{"compound": "NbCrPt6", "space_group": "No. 123", "method": "DFT-r2SCAN", "heat of formation [eV/atom]": -0.54}
{"compound": "YCuZn6", "space_group": "No. 166", "method": "DFT-r2SCAN", "L*": 79, "CIELAB a*": 3, "b* (CIELAB color)": -4, "CIELAB chroma C*": 5}